Computed values

With LDA, we obtain for Al5GaP3Sb3 (Cm) a minimum first-shell distance around P of 2.355 Å and a distance from P to its farthest first-shell neighbor of 2.455 Å.
With PBE, we obtain for Zn3P2O8 (C2/c) a minimum first-shell distance around P of 1.527 Å and a distance from P to its farthest first-shell neighbor of 1.583 Å.
Calculations on Al2Zr4SbP (Pm) with PBEsol yield a minimum first-shell distance around P of 2.510 Å and a distance from P to its farthest first-shell neighbor of 2.954 Å.